- MgZnO<sub>2</sub> (Pmc21) with Mo replacing 6.25% of the Mg atoms, i.e. 1.3×10²¹ Mo atoms per cm³, ordered alloy, periodic array of neutral dopants, at the undoped r2SCAN lattice, site symmetry 1, no spin-orbit coupling: LAK on r2SCAN geometries (remark: not checked against measurements; another form is close in energy, and other methods may prefer it) magnetic moment per dopant 3.02 μB, magnetic moment on Mo 2.38 μB, magnetic moment on Mo's neighbors 0.26 μB
- Mn-doped β-Ga<sub>2</sub>O<sub>3</sub> (C2/m, 4.17% of Ga sites substituted, 1.6×10²¹ cm⁻³), neutral impurity under periodic boundary conditions, site surrounded by 6 O, site-symmetry group m (C<sub>s</sub>), cell held at the undoped r2SCAN lattice, without spin-orbit coupling: HSE06 on r2SCAN geometries (remark: not checked against measurements; another form is close in energy, and other methods may prefer it) magnetic moment per dopant 4 μB, magnetic moment on Mn 3.76 μB, magnetic moment on Mn's neighbors 0.08 μB